Computed values

GGA-PBE gives NiPb3P4 (I-42m) (-2% biaxial strain in the (100) plane) a cell volume per atom of 25.7 Å3/atom.